Simulation summary

PdCuO2 (space group P42/mmc) (temperature: 300) was studied in Boltzmann equation in r²SCAN+U (remark: without scattering by spins), where its κ_l,avg at T = 300 K from r²SCAN+U equals 52.5 W m⁻¹ K⁻¹, its lattice thermal conductivity along the least conductive direction at 300 K (BTE, r2SCAN+U) equals 51.99 W m⁻¹ K⁻¹ and its r2SCAN+U Boltzmann-transport phonon thermal conductivity anisotropy factor (highest/lowest direction) at T = 300 K equals 1.03.